Calculated properties

Crystal & Symmetry & System & Functional & Result & experimental value \\
\hline
Cs2 Ni2 O3 & No. 12 & - & r2SCAN meta-GGA & crystal density 4.14 g/cm3; ΔE vs. competing phases 196 meV/atom; cohesive energy 3.82 eV atom⁻¹ & - \\
TbFeO3 & R3c & - & HSE06, on the structure from r2SCAN+U, of the electrons alone, at long wavelengths & Δn 0.074; index of refraction (n) 2.220 & - \\
Al1 Mg2 N12 Ti9 & No. 164 & - & r2SCAN meta-GGA & smallest principal plasma frequency ħω_p 5.13 eV; second-highest principal plasma energy divided by the highest 1; solar absorptance of a flat surface 43 %; light transmittance τ_v of a layer of thickness 10 nm under daylight illumination 75 %; negative of the ratio of the real to the imaginary part of the permittivity at 633 nm 0.53; reflectivity at 633 nm 37 % & - \\
Mg3 Mn2 Mo7 N14 O1 Zn3 & No. 156 & - & HSE06 hybrid DFT & theoretical bandgap energy 1.19 eV & - \\
Ac2 Po3 S2 & No. 63 & - & r2SCAN meta-GGA & intraband plasma frequency for a-axis polarisation 7.42 eV; ω_p,b 0.24 eV; c-axis plasma energy ħω_p 7.50 eV & - \\
As2 Se1 Te2 & No. 166 & - & HSE06 hybrid DFT & theoretical min. direct gap 0.94 eV & - \\
Ba16 Ni1 Si29 Zn2 & No. 25 & - & GGA-PBEsol & net spin moment 0.00 μB/atom & - \\
SiPF7 & R3m & (01-11) surface & r2SCAN+rVV10 & surface energy 0.10 J/m^2 & - \\
B1 F7 S1 & No. 197 & - & r2SCAN+rVV10 & crystal density 1.31 g/cm3; ΔE vs. competing phases 33 meV/atom; cohesive energy 4.05 eV atom⁻¹ & - \\
Cu1 O5 Pd4 & No. 66 & - & r2SCAN+U & bulk elastic modulus 177 GPa & - \\
skutterudite LaFe3CoSb12 & No. 148 & temperature: 300, mass of: La, mass: 232.0 & Boltzmann equation in r2SCAN, with La's mass set to 232 & average lattice thermal conductivity at 300 K (BTE, r2SCAN) with the atomic mass of one element changed 3.41 W m⁻¹ K⁻¹; largest eigenvalue of κ_lat (r2SCAN, phonon BTE, T = 300 K, one element's mass altered) 3.64 W m⁻¹ K⁻¹; lattice thermal conductivity along the least conductive direction at 300 K (BTE, r2SCAN, one element's atomic mass modified) 3.29 W m⁻¹ K⁻¹; ratio of maximum to minimum directional lattice thermal conductivity at 300 K from the Boltzmann transport equation with r2SCAN and an altered atomic mass for one element 1.10; r2SCAN BTE isotope-pure κ_ph at T = 300 K, averaged over directions, with one element assigned a different mass 3.43 W m⁻¹ K⁻¹; mean relative phonon linewidth at 300 K (BTE, r2SCAN, one element's mass changed) 0.85 % & - \\
Nb2 O3 Ti1 & No. 123 & - & r2SCAN meta-GGA & formation energy per atom -2.41 eV atom⁻¹ & - \\
C2 Si1 Ti3 & No. 194 & - & r2SCAN meta-GGA & ρ(300 K) 18.8 μΩ cm & resistivity = 23 μΩ cm (300 K) \\
Cu3 O4 Sr1 & No. 223 & - & HSE06 hybrid DFT & theoretical bandgap energy 2.27 eV & - \\
marcasite-type RuSb2 & Pnnm & element: Sb & r2SCAN+rVV10, harmonic & single-axis r.m.s. atomic displacement √⟨u²⟩ of Sb at T = 298 K (r2SCAN with van der Waals correction) 0.064 Å & - \\
Li4ThTe4 & P-3m1 & - & Meep, on r2SCAN+D4 with the gap of HSE06 & extinction ratio of the wire grid at 248 nm 24.2 dB; wire-grid transmittance T at λ = 248 nm 45 % & - \\